Calculated properties

With HSE06+BSE, we obtain for AgBC4P4 [P-43m] a binding energy of the first direct exciton of 1.491 eV and a lowest dipole-allowed exciton energy of 2.902 eV.
Calculations on GaNi2Hf2 [P4/mbm] with DFT-PBEsol yield a bulk modulus of 159 GPa.
With DFT-PBEsol, we obtain for a Bi substitutional on Sb in Sc2SbO2 [I4/mmm] (sublattice concentration 1/5) an energy of substitution of 0.12 eV.
Calculations on a (100) slab of NbTaHf2Ge2 [Immm] (film thickness 5.7 Å) with HSE03 yield a theoretical band gap of 0.00 eV.
Calculations on a (100) film of BaNi2Si (about 10 Å thick, with Ca for the outermost Ba) with optPBE-vdW yield a density of electronic states g(E) within roughly 0.2 eV on either side of the Fermi level of 0.537 states/eV per atom.
Calculations on a vanadium substitutional on Zr in Mo3Zr3N4 [R32] (sublattice concentration 1/12) with DFT-r2SCAN yield a density of electronic states g(E) within roughly 0.4 eV on either side of the Fermi level of 0.511 states/eV per atom.
With DFT-PBEsol, we obtain for a Co substitutional on Ir in half-Heusler IrTaGe (sublattice concentration 1/8) an energy of substitution of 0.39 eV.
Calculations on Hg2Zn5Cd3S2Te8 [P1] with PET-OMat-S+D3(BJ) (machine-learned potential) yield a ΔEf of -0.38 eV/atom.